1. CsRb3InHf2ZrSbO12 (P3m1): r2SCAN for the defects, against the other code's G0W0 band edges p-type Fermi-level pinning energy relative to the G₀W₀ valence band maximum 2.68 eV, n-type dopability limit E_C − E_F (E_C from one-shot GW) 2.50 eV
2. Sn₄Ba₅O₁₃ (I4/mmm): r2SCAN for the defects, against the other code's G0W0 band edges p-type Fermi-level pinning energy relative to the G₀W₀ valence band maximum 1.20 eV, n-type dopability limit E_C − E_F (E_C from one-shot GW) -1.17 eV
3. La15AgO24 (I4/m): r2SCAN for the defects, against the other code's G0W0 band edges p-type Fermi-level pinning energy relative to the G₀W₀ valence band maximum 1.09 eV, n-type dopability limit E_C − E_F (E_C from one-shot GW) 0.53 eV
4. ZnHfN2 (P3m1): r2SCAN for the defects, against the other code's G0W0 band edges p-type Fermi-level pinning energy relative to the G₀W₀ valence band maximum 1.39 eV, n-type dopability limit E_C − E_F (E_C from one-shot GW) 0.91 eV
5. cubic BaSnO3 (Pm-3m): r2SCAN for the defects, against the other code's G0W0 band edges p-type Fermi-level pinning energy relative to the G₀W₀ valence band maximum 1.18 eV, n-type dopability limit E_C − E_F (E_C from one-shot GW) -1.62 eV
6. Al₂LiSbTe₂ (I-4m2): r2SCAN for the defects, against the other code's G0W0 band edges p-type Fermi-level pinning energy relative to the G₀W₀ valence band maximum 1.05 eV, n-type dopability limit E_C − E_F (E_C from one-shot GW) 0.05 eV
7. calcium peroxide (CaO₂) (I4/mcm): r2SCAN+rVV10 for the defects, against the other code's G0W0 band edges p-type Fermi-level pinning energy relative to the G₀W₀ valence band maximum -0.52 eV, n-type dopability limit E_C − E_F (E_C from one-shot GW) 4.00 eV
8. Li2ZnGeS4 (Pmn21): r2SCAN for the defects, against the other code's G0W0 band edges p-type Fermi-level pinning energy relative to the G₀W₀ valence band maximum 1.53 eV, n-type dopability limit E_C − E_F (E_C from one-shot GW) 1.10 eV
9. Sn₇TiO₁₆ (Immm): r2SCAN for the defects, against the other code's G0W0 band edges p-type Fermi-level pinning energy relative to the G₀W₀ valence band maximum 1.16 eV, n-type dopability limit E_C − E_F (E_C from one-shot GW) -1.44 eV
10. lead-tin yellow type I (Pb₂SnO₄) (P4₂/mbc): r2SCAN for the defects, against the other code's G0W0 band edges p-type Fermi-level pinning energy relative to the G₀W₀ valence band maximum 0.73 eV, n-type dopability limit E_C − E_F (E_C from one-shot GW) -0.12 eV
11. scheelite-type zirconium germanate: r2SCAN for the defects, against the other code's G0W0 band edges p-type Fermi-level pinning energy relative to the G₀W₀ valence band maximum 1.61 eV, n-type dopability limit E_C − E_F (E_C from one-shot GW) 1.10 eV
12. Sn₂TiO₆ (P4₂/mnm): r2SCAN for the defects, against the other code's G0W0 band edges p-type Fermi-level pinning energy relative to the G₀W₀ valence band maximum 1.26 eV, n-type dopability limit E_C − E_F (E_C from one-shot GW) -0.36 eV
13. 2H-silicon carbide (P6₃mc): r2SCAN for the defects, against the other code's G0W0 band edges p-type Fermi-level pinning energy relative to the G₀W₀ valence band maximum -0.43 eV, n-type dopability limit E_C − E_F (E_C from one-shot GW) -1.15 eV
14. Ta₂Hg₂O₇ (Fd-3m): r2SCAN+rVV10 for the defects, against the other code's G0W0 band edges p-type Fermi-level pinning energy relative to the G₀W₀ valence band maximum 1.82 eV, n-type dopability limit E_C − E_F (E_C from one-shot GW) -1.02 eV